First-principles data

1. MnCr2O4 (space group Fd-3m): MS2 net magnetic moment μ 0.14 μ_B/atom; vs lab value: saturation moment per atom = 0.171 μB (spinel, 4 K)
2. FeCoPd (space group P3m1): r2SCAN meta-GGA net magnetic moment μ 1.70 μ_B/atom
3. Mn-Fe-Pt-Ni compound MnFe₂Pt₃Ni₆ (space group Pmm2), +3.6% biaxial strain in (100), no Poisson relaxation: DFT (PBEsol) net magnetic moment μ 1.22 μ_B/atom
4. manganese nickel gallium nitride (Mn₂NiGaN) (space group P4/mmm): PW91 net magnetic moment μ 0.65 μ_B/atom
5. RuFe (space group Cmmm): DFT (PBE) net magnetic moment μ 1.46 μ_B/atom
6. gadolinium lanthanum bromide (GdLaBr₆), sheet, in the unit cell of GdYBr₆: DFT-LDA net magnetic moment μ 0.88 μ_B/atom
7. RbPdCoF5 (space group Imma): PBE+U net magnetic moment μ 0.62 μ_B/atom
8. manganese aluminum arsenide (Mn₂AlAs) (space group P2₁): LAK net magnetic moment μ 1.28 μ_B/atom
9. KFeSSe (space group Cc), +2.4% biaxial strain in the (001) plane: DFT (PBEsol) (remark: not the ground state) net magnetic moment μ 0.67 μ_B/atom
10. titanium aluminum nitride (TiAl₃N₄) (space group Pm): DFT (PBEsol) net magnetic moment μ 0.12 μ_B/atom
11. Hf₄Cr₂CN (space group P-3m1): PW91 net magnetic moment μ 0.57 μ_B/atom
12. lithium manganese vanadium fluoride (LiMnVF₆) (space group P4₂nm), (110) plane strained biaxially by -2.25%: DFT (PBEsol) net magnetic moment μ 0.78 μ_B/atom